WC predicts that RhSnPb in Cmce, #64 (1 + 1 superlattice) (remark: doubtful: it includes the strain energy of another functional's geometry) has an E$_{form}$ of -0.21 eV atom⁻¹.
AM05 gives Ir$_2$CoNi in I-4m2, #119 (remark: doubtful: it includes the strain energy of another functional's geometry) an E$_{form}$ of 0.00 eV atom⁻¹.
DFT-LDA predicts that In2BPBi2 in I-4m2 has an E$_{form}$ of 0.36 eV atom⁻¹.
r2SCAN meta-GGA predicts that ZrCoGe in Pnma, #62 has an E$_{form}$ of -0.67 eV atom⁻¹.
mBEEF gives Ti$_2$Pd$_2$SiGe in P2$_1$/m, #11 (2 + 2 superlattice) (remark: doubtful: it includes the strain energy of another functional's geometry) an E$_{form}$ of -0.86 eV atom⁻¹.
When CaSiO3 (β (wollastonite), P-1) is measured, the formation enthalpy is -378.6 kcal/mol (298 K). MACE-MPA-0 (machine-learned potential) gives cubic monocalcium silicate perovskite in Pm-3m, #221 an E$_{form}$ of -2.94 eV atom⁻¹.
r2SCAN+SOC predicts that V2IrRh in Cmmm (2 + 2 superlattice) has an E$_{form}$ of -0.52 eV atom⁻¹.
SevenNet-l3i5 (machine-learned potential) predicts that NaLiTa2O6 in R3 (2 + 2 superlattice) has an E$_{form}$ of -2.66 eV atom⁻¹.
SOGGA predicts that Na2SrSeS in P-3m1 (4 + 4 superlattice) has an E$_{form}$ of -1.40 eV atom⁻¹.
PET-OMat-S (machine-learned potential) predicts that Nb$_4$P$_2$BN in P-6m2, #187 (2 + 2 superlattice) has an E$_{form}$ of -0.84 eV atom⁻¹.
DFT (PBEsol) gives Sc2Pt2Pd2ZnCd in P-4m2 (1 + 1 superlattice) an E$_{form}$ of -0.85 eV atom⁻¹.
DFT (PBEsol) gives LuScMn$_2$Ru$_2$Si$_2$Ge$_2$ in C222, #21 (1 + 1 superlattice) an E$_{form}$ of -0.62 eV atom⁻¹.